Computed values

At the ωB97X-D3(BJ) level, the reactant complex of the gas-phase ligand exchange TaI5 + Al(N(CH3)2)3 → Ta(N(CH3)2)I4 + Al(N(CH3)2)2I (spin-zero state) shows an entropy at 298 K and 1 bar relative to the separated reactants of -174.7 J/(mol K) and a total Hirshfeld charge on the first reactant's atoms of 0.20 e. According to r2SCAN+rVV10, the band of the symmetric Mo-O stretch of O bonded to Mo (one mode per cell) at the reacting site before the step O-MoO2Cl* + H2O → O-MoO2(OH)* + HCl (earlier: MoO2Cl2 binds at O-H and loses Cl as HCl) on amorphous InGaZnO4 with 6.9 OH per nm² (1.2 nm² cell) (remark: one small patch, and a learned potential made the glass) has a mean length of the stretching bonds of 1.700 Å and a Cartesian force constant between the bond's two atoms (along the bond) of 45.0 eV/Å². According to PBEsol on rescaled r2SCAN geometries, Cl trapped at a vacancy of C in W2C (P-31m) (the lowest of the inequivalent C sites, Cl next to 6 W and 7 C) (remark: not checked against measurements; includes the vacancy's move to another kind of site) has a binding energy of interstitial Cl to the vacancy (positive if they attract, without zero-point energy) of 0.80 eV and a binding energy of interstitial Cl to the vacancy (positive if they attract, with zero-point energy from r2SCAN) of 0.80 eV. At the transition-state theory on r2SCAN+rVV10 level, the reaction Si-O + H2 → Si-H + H-O of one molecule with one Si-O bond in a-La$_2$Si$_2$O$_7$ (one site chosen for a low-lying TS, bond length 1.63 Å, attacked Si neighbors: 4 O, leaving O neighbors: 1 Si + 2 La, angles to the bond: 99°, 124°) (remark: not checked against measurements; a learned potential made the glass; other bonds change too; may be several orders of magnitude too high; the search is unsure in glasses with a metal; the highest of 2 saddles; rough, as the saddle's unstable mode wasn't resolved; includes a lasting rearrangement of the glass; a higher saddle may lie on the way; no tunnelling or back reaction) shows a log10 of the rate per bond in s⁻¹ (in equilibrium with the gas at 1 bar, 25 °C) of -21.8. At the r2SCAN level, GaSb (F-43m) (in compression along [100], other stresses relaxed) shows a distance between the Ga-Sb neighbours that the load stretches most (at 0% compressive strain) of 2.657 Å, a distance between the Ga-Sb neighbours that the load stretches most (at 0.8% compressive strain) of 2.654 Å, a distance between the Ga-Sb neighbours that the load stretches most (at 2% compressive strain) of 2.650 Å, a distance between the Ga-Sb neighbours that the load stretches most (at 4% compressive strain) of 2.645 Å, a distance between the Ga-Sb neighbours that the load stretches most (at 6% compressive strain) of 2.642 Å and a distance between the Ga-Sb neighbours that the load stretches most (at 8% compressive strain) of 2.638 Å. At the HSE06 level, the Ga$_\text{Si}$-H$_\text{i}$ complex in zinc-blende SiGe (an ordered alloy, charge -1, spin 1/2, about Cs symmetry, nucleus: Ge with 4 Si at 2.39 to 2.40 Å, 5.81 Å from the atom with the most spin) (remark: this charge is never the stable one; probably depends on the cell's size; the isotropic part lacks core polarization) shows a principal ⁷³Ge hyperfine value (smallest in size) of -18.0 MHz, a principal ⁷³Ge hyperfine value (middle in size) of -18.1 MHz and a principal ⁷³Ge hyperfine value (largest in size) of -18.7 MHz. At the HSE06 level, the Ba$_\text{Hf}$-W$_\text{Hf}$ complex in baddeleyite-type HfO$_2$ (minimum-energy configuration at every charge state) (remark: the supercell may bias an open shell's anisotropy; not checked against measurements) shows a change in formation energy at a hydrostatic volume change of -1.5% (charge -1, Fermi level at the valence band top) of 390 meV, a change in formation energy at a hydrostatic volume change of +1.5% (charge -1, Fermi level at the valence band top) of -384 meV, a change in formation energy at -2% biaxial strain in the (001) plane (charge -1, Fermi level at the valence band top) of 526 meV, a change in formation energy at +2% biaxial strain in the (001) plane (charge -1, Fermi level at the valence band top) of -552 meV, a change in formation energy at -1% strain under uniaxial stress along [100] (charge -1, Fermi level at the valence band top) of 135 meV and a change in formation energy at +1% strain under uniaxial stress along [100] (charge -1, Fermi level at the valence band top) of -149 meV. At the DD-PBE0 on HSE06 geometries level, the N$_\text{O}$-Sr$_\text{Zr}$ complex in monoclinic ZrO$_2$ (P2$_1$/c) (charge +2, spin 1/2, on the O site with 3 Zr at a mean 2.09 Å, about C1 symmetry, nucleus: O with 1 N at 1.36 Å and 3 Zr at 2.26 to 2.42 Å, 1.36 Å from the atom with the most spin) shows an isotropic ¹⁷O hyperfine coupling a of -12.4 MHz, an axial ¹⁷O hyperfine coupling b (A∥ = a + 2b) of -22.2 MHz, a quadrupole coupling eQVzz/h of ¹⁷O of -12.2 MHz and a net spin on the atom (in its Voronoi cell) of 0.116 electrons. At the ωB97M-V/SMD//B3LYP-D4 level, the first transition state in the aqueous oxidation of the Si-C bond of SiF3-CH2SiH3 (a cluster model of SiC or SiCO) by H2O2 (3 further explicit waters, etchant at 1 mol/L, multistep oxidation; at this point: Si-O forms and H transfer) shows a Si-C Wiberg bond order (bond to the leaving group) of 0.77, an intrinsic atomic orbital charge on the central Si of 1.92 e, an intrinsic atomic orbital charge on the leaving C of -1.14 e and a Si-O Wiberg bond order (forming bond) of 0.43. According to HSE06, Ga_i near the a-Al$_2$O$_3$/a-InGaZn$_4$O$_7$ interface (4.6 Å from interface 2 in a-Al$_2$O$_3$, bonded to 4 O for q = +3 and to 1 O for q = +1) (remark: one site in one model; one charge is only metastable; includes a wider rearrangement of the stack; the defect moves or rebonds away from this site; not converged with the cell's size; its depth differs with its charge; this method missed its lab check; includes rebonding) has a mass-weighted displacement ΔQ between the charge states (+3/+1) of 42.5 amu^½ Å. According to r2SCAN+rVV10, the reaction Si-H + HBr → Si-Br + H2 of one molecule with one Si-H bond in a-SiC:H (42 at.% H, Si$_{40}$C$_{44}$H$_{60}$) (at one 1.49 Å bond picked for a low product, with the attacked Si bonded to 1 H and 3 C, and the leaving H to 1 Si, with the molecule beside it, before it reacts) (remark: the glass is a bond-switching model) has a distance from the attacked Si to the leaving H of 1.53 Å, a distance from the attacked Si to the molecule's Br of 3.83 Å, a distance from the molecule's Br to the transferred H of 1.49 Å and a distance from the leaving H to the transferred H of 1.25 Å. At the rev-vdW-DF2 level, the band of the Al-N stretch of NH2 bonded to Al (mixed with the motion of the slab's own bonds; rock of NH2 bonded to Al; 4 modes per cell) at the reacting site before the step N-H* + Hf(NMe2)4 → N-Hf(NMe2)3* + HNMe2 on AlN(10-10), with one NH2 on each top Al and one H on each top N (0.9 nm² cell) (remark: not checked against measurements) shows an infrared intensity (per cell, field normal to the surface) of 9.7 km/mol. At the harmonic transition-state theory on optB88-vdW//rev-vdW-DF2 level, scission of surface-bound CH$_2$N(CH)CH$_2$ into surface-bound CH$_2$NCH$_2$ and CH on Pt(111) (remark: the same calculation in rev-vdW-DF2 missed its lab check on barriers) shows a log10 of the forward rate constant in s⁻¹ (200 °C) of 6.0, a log10 of the forward rate constant in s⁻¹ (300 °C) of 7.3, a log10 of the forward rate constant in s⁻¹ (400 °C) of 8.3 and a log10 of the backward rate constant in s⁻¹ (300 °C, per site at unit coverages) of 0.0. At the harmonic transition-state theory on RPBE//rev-vdW-DF2 level, the reaction Al(CH3CH(CH2)CH3)Cl* → Al(CH3CH(CH2)CH3)* + Cl* on Al-terminated Ni2Al3(10-11) shows a log10 of the forward rate constant in s⁻¹ (200 °C) of 12.9, a log10 of the forward rate constant in s⁻¹ (300 °C) of 12.8, a log10 of the forward rate constant in s⁻¹ (400 °C) of 12.8 and a log10 of the backward rate constant in s⁻¹ (300 °C, per site at unit coverages) of 7.9. At the r2SCAN level, F on O's site next to F on O's site in cubic Sc2O3 (Ia-3) (charge -2) (remark: such values missed their lab check, which had only other elements) shows an initial-state Sc 2p binding-energy shift from the perfect crystal (one atom 1.7 Å from the defect's centre) of -1.48 eV, an initial-state Sc 2p binding-energy shift from the perfect crystal (one atom 2.4 Å from the defect's centre) of -0.11 eV, an initial-state Sc 2p binding-energy shift from the perfect crystal (one atom 2.6 Å from the defect's centre) of -0.91 eV, an initial-state Sc 2p binding-energy shift from the perfect crystal (one atom 2.9 Å from the defect's centre) of -0.03 eV, an initial-state Sc 2p binding-energy shift from the perfect crystal (one atom 3.1 Å from the defect's centre) of -0.92 eV and an initial-state Sc 2p binding-energy shift from the perfect crystal (one atom 3.6 Å from the defect's centre) of -0.24 eV. At the HSE06 ΔSCF on r2SCAN geometries level, a Ga atom (with a share of the trapped electrons; neighbours O at 1.90, 1.93 and 1.95 Å; nearest metal Ga at 2.41 Å; 3.92 Å from the defect) at interstitial H (charge -1; as a hydroxyl; nearest metals Zn at 2.5 Å, Ga at 2.5 Å, Ga at 2.6 Å, Ga at 2.6 Å and Ga at 2.8 Å) in amorphous gallium zinc oxide with an atomic Ga:Zn ratio of 5:1 (remark: not checked against measurements; a learned potential made the glass; metals trap two of the electrons; without the cell's charged background, about 0.2 eV higher per unit of positive charge) shows a core-level Ga 2p binding-energy shift (relative to its element's mean in the defect-free film) of -0.34 eV.